Compound  Case  Method  Remark  Result
free pair of neutral magnesium and niobium atoms  ΔE = E$_{pair}$ − ΣE_atom, lowest electronic state identified  scalar-relativistic ωB97M-V  not checked against measurements  interaction energy at a separation of 1.1 Å 66.19 eV; interaction energy at a separation of 1.2 Å 44.50 eV; interaction energy at a separation of 1.3 Å 29.96 eV; interaction energy at a separation of 1.4 Å 20.35 eV; interaction energy at a separation of 1.5 Å 14.03 eV; interaction energy at a separation of 1.6 Å 9.930 eV
free pair of neutral molybdenum and osmium atoms  ΔE = E$_{pair}$ − ΣE_atom, lowest electronic state identified  scalar-relativistic MP2  not checked against measurements; lacks spin-orbit coupling, which matters here; less sure, as one determinant describes the pair poorly; far from CCSD(T), as second order isn't enough  interaction energy at a separation of 1.6 Å 0.405 eV; interaction energy at a separation of 1.8 Å -5.477 eV
an isolated pair of neutral Zr and Te atoms  lowest electronic state found, relative to the separate atoms  scalar-relativistic Hartree-Fock  not checked against measurements  interaction energy at a separation of 0.35 Å 8239.8 eV; interaction energy at a separation of 0.4 Å 5653.1 eV; interaction energy at a separation of 0.45 Å 4044.8 eV; interaction energy at a separation of 0.5 Å 3003.2 eV; interaction energy at a separation of 0.6 Å 1745.0 eV; interaction energy at a separation of 0.7 Å 1030.2 eV
an isolated pair of neutral Cu and Ba atoms  lowest electronic state found, relative to the separate atoms  scalar-relativistic MP2  not checked against measurements  interaction energy at a separation of 1 Å 161.3 eV; interaction energy at a separation of 1.1 Å 100.9 eV; interaction energy at a separation of 2 Å 1.273 eV; interaction energy at a separation of 2.2 Å -0.192 eV; interaction energy at a separation of 2.4 Å -0.932 eV
free pair of neutral helium and yttrium atoms  ΔE = E$_{pair}$ − ΣE_atom, lowest electronic state identified  scalar-relativistic PBE0  not checked against measurements  interaction energy at a separation of 0.3 Å 705.3 eV; interaction energy at a separation of 0.35 Å 510.4 eV; interaction energy at a separation of 0.4 Å 377.0 eV; interaction energy at a separation of 0.45 Å 281.3 eV; interaction energy at a separation of 0.5 Å 211.8 eV; interaction energy at a separation of 0.6 Å 124.5 eV
an isolated pair of neutral Zn and Au atoms  lowest electronic state found, relative to the separate atoms  scalar-relativistic ωB97M-V  not checked against measurements  interaction energy at a separation of 0.35 Å 8247.7 eV; interaction energy at a separation of 0.4 Å 5627.7 eV; interaction energy at a separation of 0.45 Å 3971.6 eV; interaction energy at a separation of 0.5 Å 2856.0 eV; interaction energy at a separation of 0.6 Å 1500.7 eV; interaction energy at a separation of 0.7 Å 828.3 eV
an isolated pair of neutral Ge and Ta atoms  lowest electronic state found, relative to the separate atoms  scalar-relativistic r²SCAN  not checked against measurements; lacks spin-orbit coupling, which matters here  interaction energy at a separation of 1.6 Å 9.881 eV; interaction energy at a separation of 1.8 Å 1.806 eV; interaction energy at a separation of 2 Å -1.469 eV; interaction energy at a separation of 2.2 Å -2.726 eV
free pair of neutral gallium and iodine atoms  ΔE = E$_{pair}$ − ΣE_atom, lowest electronic state identified  scalar-relativistic MP2  not checked against measurements  interaction energy at a separation of 1.3 Å 48.13 eV; interaction energy at a separation of 1.4 Å 31.30 eV; interaction energy at a separation of 1.5 Å 19.91 eV; interaction energy at a separation of 1.6 Å 12.11 eV; interaction energy at a separation of 1.8 Å 3.032 eV; interaction energy at a separation of 2 Å -1.209 eV